Simulation summary

Calculations on LiCaPtSb (F-43m) with r2SCAN+rVV10 yield a magnetic moment per atom of 0.00 μB per atom.

With r2SCAN, we obtain for Ni5Cu4Be4Ge (P4/mmm) a magnetic moment per atom of 0.00 μB per atom.

With r2SCAN+U, we obtain for Hg2Ni3SbO8 (P43212) a magnetic moment per atom of 0.00 μB per atom.

With r2SCAN, we obtain for Al5O3(PO4)3 (C2) a magnetic moment per atom of 0.00 μB per atom.